Simulation summary

crystal	symmetry	case	theory	remark	result
BaPtGe	No. 198	(100)-oriented surface, Pt termination above Ba	DFT-r2SCAN	-	work function 2.90 eV
HfNbCoSi2	No. 12	(20-1)-oriented surface, Hf termination above NbSi	DFT-r2SCAN	-	moment within spheres of topmost atoms (Co) 0.89 μB
Cu2MnSiS4	Pmn21	(110) surface, ending in MnS over CuS, from the bulk band edges	DFT-r2SCAN	-	electron affinity 3.56 eV
BaSr2SnO	No. 123	(001)-oriented surface, BaSn termination above Sr2O	r2SCAN+rVV10	-	work function 2.99 eV
Cu2GaAlO4	No. 164	gallium on the copper site, in the growth regime where the defect forms most readily	r2SCAN with HSE06 band edges	further charges may be stable	formation energy with Fermi level at valence band top (charge +2) 1.28 eV; formation energy with Fermi level at valence band top (charge +1) 1.95 eV; formation energy with Fermi level at valence band top (charge 0) 3.31 eV
Cu2ZnSiSe2S2	No. 5	selenium-site nitrogen, in the growth regime where the defect forms most readily	r2SCAN with HSE06 band edges	further charges may be stable	formation energy with Fermi level in mid gap 2.42 eV
Pb2MnI6	P-31m	-	r2SCAN+U+rVV10	-	exfoliation energy 11.1 meV/Å²; exfoliation energy 64 meV/atom; exfoliation energy from a better stacking 11.5 meV/Å²
BiPS4	No. 73	(011)-oriented surface, 2 S termination above BiS3	r2SCAN+rVV10	-	surface energy 0.24 J/m²
SrCu2O2	No. 141	neutral copper vacancy, at the Cu-rich extreme	DFT-r2SCAN	-	unrelaxed formation energy 1.40 eV
CaTa2O6	No. 12	(010)-oriented surface, CaTa2O6 termination above CaTa2O6, from the bulk band edges	DFT-HSE06	-	electron affinity 1.97 eV
sphalerite ZnSe	-	hydrogen interstitial complexed with a hydrogen interstitial	DFT-HSE06	-	transition level above valence band (+2/0) 0.17 eV; transition level below conduction band (+2/0) 2.24 eV
monoclinic HfO2	No. 14	hafnium-site yttrium complexed with a lithium interstitial	PBE0	some electrons of Y_Hf–Li_i(-2) may be the host's own	metastable transition level above valence band (-1/-2) 6.01 eV
LaNiBN	No. 129	neutral boron vacancy, at the B-rich extreme	DFT-r2SCAN	-	formation energy 1.99 eV
hocartite (Ag2FeSnS4)	-	silver vacancy diffusion, ion charge: 1, path: the easiest that leads in all three directions	r2SCAN on a learned potential's paths	-	migration barrier in all three directions 1.40 eV
AgRh2F12	No. 2	-	r2SCAN+rVV10	-	exfoliation energy 16.5 meV/Å²; exfoliation energy 27 meV/atom; layer ionisation energy 8.89 eV; layer electron affinity 8.81 eV
Na3OCl	No. 221	sodium-site cerium, in the growth regime where the defect forms most readily	r2SCAN with HSE06 band edges	further charges may be stable	formation energy with Fermi level in mid gap 0.89 eV
orthorhombic Y2TiO5	Pnma	Cl on O's site, site 4c at 0.49 0.25 0.11, in the growth that favours it most	r2SCAN with HSE06 band edges	further charges may be stable	formation energy with Fermi level in mid gap 0.07 eV
Sr2PdIrO6	No. 12	(100)-oriented surface, Sr termination above O, from the bulk band edges	DFT-r2SCAN	The ionisation energy lies outside the usual range, so it may be wrong	electron affinity 1.02 eV
ZnSi0.107Ge0.893As2	No. 122	random mixed crystal	DFT-HSE06	-	calculated band gap 1.13 eV
La2Rh3Sn5	No. 72	(010)-oriented surface, Sn termination above LaRh	DFT-r2SCAN	-	surface energy 0.97 J/m²
Zr6CoIn2	No. 189	one indium and one zirconium atom with their lattice sites swapped, charge: 0	DFT-r2SCAN	-	energy to exchange two nearby atoms 0.83 eV
HfZrSbP	No. 186	(0001)-oriented surface, a half layer of Sb termination above Hf	DFT-r2SCAN	-	work function 5.22 eV
Sr6Y2Al4O15	No. 5	(001)-oriented surface, a half layer of Sr termination above O, from the bulk band edges	DFT-r2SCAN	-	ionization potential 3.97 eV
Mg3TeSe2	No. 9	magnesium-site vanadium, 4a (0.03, 0.41, 0.02)	r2SCAN+rVV10 with HSE06 band edges	-	unpaired electrons (charge +1) 2; unpaired electrons (charge 0) 3; unpaired electrons (charge -1) 4
MgGa2SiAs4	No. 121	(110)-oriented surface, As termination above 2 Ga, from the bulk band edges	DFT-r2SCAN	-	electron affinity 4.25 eV
SrTiPt2Al	No. 119	(001)-oriented surface, a half layer of Sr termination above Pt	DFT-r2SCAN	-	outer atoms move out from slab middle (Sr) -0.02 Å
β-Si3N4	-	silicon-site germanium complexed with silicon on the nitrogen site	DFT-HSE06	Ge_Si–Si_N(0) can rearrange into a lower defect; Ge_Si–Si_N can rearrange into a lower defect	binding energy (positive if they attract) (between neutral defects) 1.79 eV
MgSb2F12	No. 2	fluorine vacancy diffusion, ion charge: -1, path: the easiest	HSE06 on a learned potential's paths	-	migration barrier 0.56 eV
Zn3(TeO3)2Cl2	C2/m	-	r2SCAN+rVV10	-	formation energy -1.35 eV per atom
Bi2W2O9	Pbcn	(010) surface, ending in 2 O over 4 O, from the bulk band edges	DFT-r2SCAN	-	ionization potential 7.52 eV
Pb2(SO4)F2	C2/c	(20-1) surface, ending in O2F over Pb	DFT-r2SCAN	-	surface energy 0.32 J/m²
Cu2In2SeS3	C2	Cr on Cu's site	r2SCAN with HSE06 band edges	-	zero phonon line (hole capture at charge 0) 0.92 eV; relaxation energy (hole capture at charge 0) 0.11 eV; emission peak if radiative (hole capture at charge 0) 0.81 eV; emission width at 300 K (hole capture at charge 0) 0.18 eV